DFT results

Calculations on Zr3NiO (Cmcm) with r²SCAN yield a net magnetic moment μ of 0.0 μB per atom.
With r2SCAN+rVV10, we obtain for Cs3OI (P63/mmc) a net magnetic moment μ of 0.0 μB per atom.
With r²SCAN, we obtain for V3Fe (Fm-3m) a net magnetic moment μ of 0.2 μB per atom.
With r²SCAN, we obtain for ReN2 (P21/c) a net magnetic moment μ of 0.0 μB per atom.
Calculations on NbLiRb2S4 (P-1) with r2SCAN+rVV10 yield a net magnetic moment μ of 0.0 μB per atom.
With r²SCAN, we obtain for Ga3OsDy2 (P63/mmc) (remark: 4f moments left out) a net magnetic moment μ of 0.0 μB per atom.
With r²SCAN, we obtain for Ta3Al2Si4 (C2) a net magnetic moment μ of 0.0 μB per atom.
With r²SCAN, we obtain for Sn2Zn2As3N (C2) a net magnetic moment μ of 0.0 μB per atom.